Simulation summary

An ordered monolayer of the thiol C6H5F9S (R-SH → RS* + ½ H2, R = 1H,1H,2H,2H-perfluorohexyl) on bare Co(0001) (3.81 molecules per nm², 2 per cell) was studied in rev-vdW-DF2 (remark: not checked against measurements; uncertain by about 0.2 μB), where its coating-induced spin moment change of the ferromagnetic slab equals -0.5 μB per molecule.

An ordered monolayer of the phosphonic acid C18H39O3P (R-PO(OH)2 → RPO3* + H2, R = octadecyl) on bare Ni(111) (4.81 molecules per nm², 1 per cell) was studied in BEEF-vdW on rev-vdW-DF2 geometries (remark: not checked against measurements; uncertain by about 0.2 μB), where its coating-induced spin moment change of the ferromagnetic slab equals 0.7 μB per molecule.